Computed values

## In3AlN4 (space group I-42m), (102) surface
r2SCAN results
surface energy: 1.73 J/m^2

## Bi2Hg4Rb3 (31-3) (space group C2/m, #12)
r2SCAN+rVV10 results
surface energy: 0.42 J/m^2

## GaBa2SbS5 (010) (space group Pnma, #62)
r2SCAN+rVV10 results
surface energy: 0.52 J/m^2

## IrLa2Ge3 (20-21) (space group P6/mmm, #191)
r2SCAN results
surface energy: 0.95 J/m^2

## Nb3Se2 (001) (space group I4/mmm, #139)
r2SCAN+rVV10 results
surface energy: 0.25 J/m^2

## Te2Br2Cl2 (space group P1), (01-1) surface
r2SCAN+rVV10 results
remark: may be polar
surface energy: 0.16 J/m^2

## PbNi2Sc2 (010) (space group Cmmm, #65), spin-restricted
r2SCAN results
surface energy: 1.18 J/m^2

## C7H2N2S2F3 (01-1) (space group P-1, #2)
r2SCAN+rVV10 results
surface energy: 0.14 J/m^2

## ordered Sn0.75Ge0.25 (110) (space group P-4m2, #115)
r2SCAN results
surface energy: 0.68 J/m^2

## Al2Rh (511) (space group Fd-3m, #227)
r2SCAN results
surface energy: 1.82 J/m^2

## PtFe8 (110) (space group I4/mmm, #139)
r2SCAN results
surface energy: 2.30 J/m^2

## AlCoDy4 (111) (space group F-43m, #216)
r2SCAN results
surface energy: 1.19 J/m^2

## SrSeO3 (strontium selenite) (space group P21/m, #11), (001) surface plane
r2SCAN results
surface energy: 0.32 J/m^2